DFT results

α-cristobalite SiO2(101) with 4.9 single silanols per nm², band of the skeletal bend at CH bonded to two C and Hf (the lower in wavenumber of 2 such; 4 modes per cell) at the reacting site after the step O-Hf(C5H5)2Cl* + H2O → O-Hf(C5H5)2(OH)* + HCl (earlier: HfCp2Cl2 binds at O-H and loses Cl as HCl), 1.6 nm² cell; rev-vdW-DF2 (remark: not checked against measurements; the product may have lower forms); surface-normal component of the infrared intensity per cell: 1.9 km/mol